formula; space group; theory; remark; energy of mixing from CdO and MgO in the F-43m structure [meV/atom]
MgCd3O4; P-43m; DFT-LDA; doubtful: it includes the strain energy of another functional's geometry; -5.173